{"formula": "Ca2Fe2Co3C4", "sg": "Fmmm", "xc": "r2SCAN", "worst-axis ρ_0λ [×10⁻¹⁶ Ω m²]": 54.4, "transport spin polarization [%]": 33}
{"formula": "BaAuZn", "sg": "C2/m", "xc": "r2SCAN", "worst-axis ρ_0λ [×10⁻¹⁶ Ω m²]": 31.9}
{"formula": "Ca2ScPt4Al3", "sg": "P-4m2", "xc": "r2SCAN", "worst-axis ρ_0λ [×10⁻¹⁶ Ω m²]": 52.1}
{"formula": "tetragonal Ba2Ir3ZnSn4", "sg": "P-4m2", "xc": "r2SCAN", "worst-axis ρ_0λ [×10⁻¹⁶ Ω m²]": 37.0}
{"formula": "orthorhombic CaAgSi2", "sg": "Pnma", "xc": "r2SCAN", "worst-axis ρ_0λ [×10⁻¹⁶ Ω m²]": 44.4}
{"formula": "orthorhombic HfCrCo", "sg": "Amm2", "xc": "r2SCAN", "worst-axis ρ_0λ [×10⁻¹⁶ Ω m²]": 29.1, "transport spin polarization [%]": 5}
{"formula": "monoclinic La4IrAsS2", "sg": "P2/m", "xc": "r²SCAN+rVV10", "worst-axis ρ_0λ [×10⁻¹⁶ Ω m²]": 36.0}
{"formula": "tetragonal Cr3Rh4Ir", "sg": "I4/mmm", "xc": "r2SCAN", "worst-axis ρ_0λ [×10⁻¹⁶ Ω m²]": 20.7}
{"formula": "hexagonal Sc10Ga3Sb3", "sg": "P-62m", "xc": "r2SCAN", "worst-axis ρ_0λ [×10⁻¹⁶ Ω m²]": 58.3, "transport spin polarization [%]": 12}
{"formula": "orthorhombic LaYSc2", "sg": "Cmmm", "xc": "r2SCAN", "worst-axis ρ_0λ [×10⁻¹⁶ Ω m²]": 18.0}
{"formula": "La2Ir3GaAl4", "sg": "P-4m2", "xc": "r2SCAN", "worst-axis ρ_0λ [×10⁻¹⁶ Ω m²]": 27.4}
{"formula": "tetragonal La2Ni3PdSb4", "sg": "P-4m2", "xc": "r2SCAN", "worst-axis ρ_0λ [×10⁻¹⁶ Ω m²]": 39.2}
{"formula": "orthorhombic Ba4GaGe3", "sg": "Pmm2", "xc": "r2SCAN", "worst-axis ρ_0λ [×10⁻¹⁶ Ω m²]": 358, "transport spin polarization [%]": 3}
{"formula": "trigonal Zr4CAs2N", "sg": "P-3m1", "xc": "r2SCAN", "worst-axis ρ_0λ [×10⁻¹⁶ Ω m²]": 33.1}
{"formula": "tetragonal Sr2Pd4AlSn3", "sg": "P-4m2", "xc": "r2SCAN", "worst-axis ρ_0λ [×10⁻¹⁶ Ω m²]": 24.2}
{"formula": "monoclinic Y2Mg3Ru2", "sg": "C2/m", "xc": "r2SCAN", "worst-axis ρ_0λ [×10⁻¹⁶ Ω m²]": 25.6}
{"formula": "rhombohedral CaCu3S3", "sg": "R-3", "xc": "r2SCAN", "worst-axis ρ_0λ [×10⁻¹⁶ Ω m²]": 58.6}
{"formula": "tetragonal La5AgGa4", "sg": "P4/mmm", "xc": "r2SCAN", "worst-axis ρ_0λ [×10⁻¹⁶ Ω m²]": 57.5}
{"formula": "tetragonal Ba4GeP", "sg": "I41/amd", "xc": "r2SCAN", "worst-axis ρ_0λ [×10⁻¹⁶ Ω m²]": 72.2, "transport spin polarization [%]": 100}
{"formula": "alpha-Cr5Al8", "xc": "r2SCAN", "worst-axis ρ_0λ [×10⁻¹⁶ Ω m²]": 58.2, "transport spin polarization [%]": -54}
{"formula": "monoclinic Ag3Au6Zn", "sg": "P21/m", "xc": "r2SCAN", "worst-axis ρ_0λ [×10⁻¹⁶ Ω m²]": 12.8}
{"formula": "monoclinic Pt5Ge", "sg": "C2/m", "xc": "r2SCAN", "worst-axis ρ_0λ [×10⁻¹⁶ Ω m²]": 14.0}
{"formula": "Sr2Pd4Ga3", "sg": "Cmce", "xc": "r2SCAN", "worst-axis ρ_0λ [×10⁻¹⁶ Ω m²]": 27.8}
{"formula": "tetragonal La5In2Bi", "sg": "I4/mcm", "xc": "r2SCAN", "worst-axis ρ_0λ [×10⁻¹⁶ Ω m²]": 47.9, "transport spin polarization [%]": 22}